DFT results

r2SCAN meta-GGA run on CuPd2Mg (I4/mmm, no. 139), Au dopant on a Pd site (site 1 of 2), 1 of 16 replaced finished: average DOS within approximately ±0.4 eV of the Fermi level = 0.244 states/eV per atom
DFT (PBEsol) run on TaNb2Fe8Al (P3m1), neutral Nb vacancy (next to 3 Al, 12 Fe and 1 Ta), 36-atom cell finished: average DOS within approximately ±0.4 eV of the Fermi level = 1.196 states/eV per atom, spin polarisation in the vicinity of the Fermi level = -2.59 %, total magnetic moment per cell = 18.15 μB, largest atomic spin magnetic moment = 1.198 μB
DFT (PBEsol) run on PbTaS2 (Cmcm, no. 63) finished: average DOS within approximately ±0.4 eV of the Fermi level = 0.335 states/eV per atom
HSEsol run on Cu4ScLa (P6/mmm, no. 191), neutral Sc-on-La antisite, 24-atom supercell finished: average DOS within approximately ±0.4 eV of the Fermi level = 0.586 states/eV per atom
DFT (PBEsol) run on CoY2S (P21/m, no. 11) finished: average DOS within approximately ±0.4 eV of the Fermi level = 0.693 states/eV per atom, spin polarisation in the vicinity of the Fermi level = -15.10 %, largest atomic spin magnetic moment = 0.716 μB
HSE12s run on Pd3Pt (P-6m2, no. 187), Cu dopant on a Pt site, 1 of 9 replaced finished: average DOS within approximately ±0.4 eV of the Fermi level = 1.179 states/eV per atom
vdW-DF run on Y6Se2S3 (C2/m), Hf substituting for Y (next to 6 S), 1 in 18 finished: average DOS within approximately ±0.4 eV of the Fermi level = 0.632 states/eV per atom
DFT (PBEsol) run on Al6PtRh5 (C2/m, no. 12), Cd dopant on an Al site (next to 6 Al, 2 Pt and 6 Rh), 1 of 18 replaced finished: average DOS within approximately ±0.4 eV of the Fermi level = 0.325 states/eV per atom
optB88-vdW run on HfSeTe (Cm, no. 8) finished: average DOS within approximately ±0.4 eV of the Fermi level = 0.175 states/eV per atom
BEEF-vdW run on AuPdPt4 (P4/mmm, no. 123), neutral Pt-on-Au antisite, 24-atom supercell finished: average DOS within approximately ±0.4 eV of the Fermi level = 1.480 states/eV per atom
r2SCAN meta-GGA run on Cu2LaF8 (I422, no. 97), neutral interstitial Xe atom, 33-atom supercell (remark: doubtful: the cell isn't fully relaxed) finished: average DOS within approximately ±0.4 eV of the Fermi level = 0.359 states/eV per atom, spin polarisation in the vicinity of the Fermi level = -25.77 %, total magnetic moment per cell = 7.403 μB, largest atomic spin magnetic moment = 1.147 μB
r2SCAN meta-GGA run on Nb3CN2 (P21, no. 4), H dopant on a N site (site 1 of 2), 1 of 8 replaced finished: average DOS within approximately ±0.4 eV of the Fermi level = 0.344 states/eV per atom
r2SCAN meta-GGA run on FeNb3Zr2 (R-3m, no. 166), Mo dopant on a Fe site, 1 of 4 replaced finished: average DOS within approximately ±0.4 eV of the Fermi level = 0.943 states/eV per atom
r2SCAN meta-GGA run on NbTa2Si3C6 (P3m1, no. 156), Ge dopant on a C site (site 6 of 6), 1 of 24 replaced finished: average DOS within approximately ±0.4 eV of the Fermi level = 0.207 states/eV per atom
r2SCAN+rVV10 run on Sn3La3Ca2 (P63/mcm, no. 193) finished: average DOS within approximately ±0.4 eV of the Fermi level = 0.466 states/eV per atom
WC run on Pd5CrP (P4/mmm, no. 123), C dopant on a P site, 1 of 4 replaced finished: average DOS within approximately ±0.4 eV of the Fermi level = 0.689 states/eV per atom, spin polarisation in the vicinity of the Fermi level = 68.89 %, total magnetic moment per cell = 13.28 μB, largest atomic spin magnetic moment = 3.324 μB
TM run on SnPt5Mg (P4/mmm, no. 123), neutral Mg-on-Pt antisite (12-fold site), 28-atom supercell finished: average DOS within approximately ±0.4 eV of the Fermi level = 0.472 states/eV per atom
DFT (PBEsol) run on VMg2O4 (Fd-3m, no. 227), Si dopant on a Mg site, 1 of 8 replaced finished: average DOS within approximately ±0.4 eV of the Fermi level = 0.348 states/eV per atom, spin polarisation in the vicinity of the Fermi level = 99.99 %, total magnetic moment per cell = 6 μB, largest atomic spin magnetic moment = 1.288 μB
DFT (PBEsol) run on Cu4AuRh (F-43m, no. 216), neutral Cu-on-Rh antisite, 24-atom supercell finished: average DOS within approximately ±0.4 eV of the Fermi level = 0.467 states/eV per atom
GFN1-xTB (tight binding) run on SnSi6C (P3m1), neutral C-on-Si antisite (site 2 of 6), 32-atom cell finished: average DOS within approximately ±0.4 eV of the Fermi level = 0.258 states/eV per atom
rMS-RPBEl run on Heusler Co2FeGe (Fm-3m, no. 225), Ni dopant on a Fe site, x_Ni = 25% finished: average DOS within approximately ±0.4 eV of the Fermi level = 0.543 states/eV per atom, spin polarisation in the vicinity of the Fermi level = -37.10 %, total magnetic moment per cell = 20.55 μB, largest atomic spin magnetic moment = 2.968 μB
r2SCAN meta-GGA run on Zr4LaSe8 (R-3m, no. 166) finished: average DOS within approximately ±0.4 eV of the Fermi level = 0.427 states/eV per atom
HISS run on Cr3Si-type PtTi3 finished: average DOS within approximately ±0.4 eV of the Fermi level = 0.819 states/eV per atom
BEEF-vdW run on AuNbZr6 (C2/m, no. 12) finished: average DOS within approximately ±0.4 eV of the Fermi level = 1.346 states/eV per atom